Computed values

[RPBE ΔSCF on r2SCAN+rVV10 geometries] bare C54-phase TiSi2(001), surface Ti atom (bonded to 8 Si, and to O of the adsorbate; level with the adsorbate-free surface's top heavy atom; one of 2 alike) beside intact adsorbed CF3COOH, coverage 0.64 per nm² (remark: its lab check passed, but had no case like this; the thin slab distorts; the surface is metastable, as it has a lower form): core-level Ti 2p3/2 binding-energy shift (relative to the substrate's own line) = 0.52 eV
[PBEsol ΔSCF on r2SCAN+rVV10 geometries] TiN(100) (clean surface), surface Ti atom (bonded to 5 N, and to O of the adsorbate; 0.1 Å above the adsorbate-free surface's top heavy atom) beside intact adsorbed NO, coverage 0.86 per nm² (remark: its lab check passed, but had no case like this): core-level Ti 2p3/2 binding-energy shift (relative to the substrate's own line) = 0.42 eV
[HSE06 ΔSCF on r2SCAN+rVV10 geometries] hydroxylated anatase TiO2(001) surface (4.7 terminal OH/nm²), surface Ti atom (bonded to 5 O, and to O of the adsorbate; 1.6 Å below the adsorbate-free surface's top heavy atom) beside intact adsorbed iPrOH, coverage 0.78 per nm² (remark: the real surface's full reconstruction is left out; less sure for a transition metal in a compound): core-level Ti 2p3/2 binding-energy shift (relative to the substrate's own line) = -0.03 eV
[r2SCAN ΔSCF on r2SCAN+rVV10 geometries] p(2×1)-O/Mo(110) (0.5 ML, threefold hollow), Ti atom (in C6H18N3Ti; bonded to 3 N, and to 2 O of the surface) of the adsorbed product of the step Ti(NMe2)4 → Ti(NMe2)3* + NMe2*, coverage 0.89 per nm² (remark: not checked against measurements; the product may have lower forms; less sure for a transition metal in a compound): core-level Ti 2p3/2 binding-energy shift (relative to Ti bonded to 4 N in gaseous Ti(NMe2)4, after adding the adsorbate-free surface's work function) = -0.09 eV, initial-state part of the Ti 2p3/2 shift (relative to Ti bonded to 4 N in gaseous Ti(NMe2)4, after adding the adsorbate-free surface's work function) = 2.61 eV, final-state (screening) part of the Ti 2p3/2 shift (relative to Ti bonded to 4 N in gaseous Ti(NMe2)4, after adding the adsorbate-free surface's work function) = -2.70 eV